First-principles data

Compound  System  Method  Remark  Result
bimolecular gas-phase exchange MoI4 + SiCl4 → MoClI3 + SiCl3I  -  ωB97X-D3(BJ)  -  Δ_rS(298 K, 1 bar) 29.8 J/(mol K); ΔZPVE from reactants to products -0.6 kJ/mol
the gas-phase oxidative addition CoCp(CO) + GeH4 → CoH(GeH3)Cp(CO)  -  ωB97X-D3(BJ)  -  Δ_rS(298 K, 1 bar) -161.4 J/(mol K); ΔZPVE from reactants to products 11.6 kJ/mol
bimolecular gas-phase exchange WO2Cl2 + SiH(CH3)3 → WH(O)2Cl + SiCl(CH3)3  -  ωB97X-D3(BJ)  -  Δ_rS(298 K, 1 bar) 8.0 J/(mol K); ΔZPVE from reactants to products -1.4 kJ/mol
the gas-phase ligand exchange WH3F3 + BH3 → WH4F2 + BH2F  -  ωB97X-D3(BJ)  -  Δ_rS(298 K, 1 bar) 6.3 J/(mol K); ΔZPVE from reactants to products 8.5 kJ/mol
gas-phase silylation reaction MoBr4 + SiH2Cl2 → Mo(SiHCl2)Br3 + HBr  -  ωB97X-D3(BJ)  -  Δ_rS(298 K, 1 bar) -6.0 J/(mol K); ΔZPVE from reactants to products -6.0 kJ/mol
gas-phase reaction Cu(dmap)2 + OH → Cu(CH3N(CH2)CH2CH(CH3)O)(dmap) + H2O  dmap: 1-dimethylamino-2-propoxide  ωB97X-D3(BJ)  -  Δ_rS(298 K, 1 bar) 3.7 J/(mol K); ΔZPVE from reactants to products 2.3 kJ/mol
the gas-phase oxidative addition RhCl3 + H2O → RhH(OH)Cl3  -  ωB97X-D3(BJ)  a ground state's spin is unsure; a species has a lower, rearranged form  Δ_rS(298 K, 1 bar) -135.6 J/(mol K); ΔZPVE from reactants to products 1.5 kJ/mol
the gas-phase reaction TiBr4 + NH3 → TiBr3(NH2) + HBr  -  PBE0-D3(BJ)  not checked against measurements  ΔS_rxn at 298 K and 1 bar 26 J/(mol K)
the gas-phase ligand exchange Ni(acac)2 + AlH(CH3)2 → NiH(acac) + Al(acac)(CH3)2  acac: acetylacetonate  ωB97X-D3(BJ)  a ground state's spin is unsure  Δ_rS(298 K, 1 bar) -4.0 J/(mol K); ΔZPVE from reactants to products 2.2 kJ/mol
the gas-phase ligand exchange MoO2F2 + TiCl4 → MoO2ClF + TiCl3F  -  ωB97X-D3(BJ)  -  Δ_rS(298 K, 1 bar) 18.3 J/(mol K); ΔZPVE from reactants to products 0.1 kJ/mol
bimolecular gas-phase exchange HfF4 + BBr3 → HfBrF3 + BBr2F  -  ωB97X-D3(BJ)  -  Δ_rS(298 K, 1 bar) 19.9 J/(mol K); ΔZPVE from reactants to products 2.5 kJ/mol
gas-phase abstraction Rh(acac)3 + CH3 → Rh(CH3C(O)CHC(CH2)O)(acac)2 + CH4  acac: acetylacetonate  ωB97X-D3(BJ)  -  Δ_rS(298 K, 1 bar) 2.5 J/(mol K); ΔZPVE from reactants to products 4.9 kJ/mol
gas-phase oxidative addition of CH3CH2I to Cu(acac) to give Cu(C2H5)(acac)I  acac: acetylacetonate  ωB97X-D3(BJ)  -  Δ_rS(298 K, 1 bar) -169.1 J/(mol K); ΔZPVE from reactants to products 3.6 kJ/mol